As3 Ga2 P1 Si1 Zn1 (Cm) by r²SCAN+D4 -> energy of mixing from ZnGa2SiAs4 and ZnGa2SiP4 in the I-42m structure 3.597 meV/atom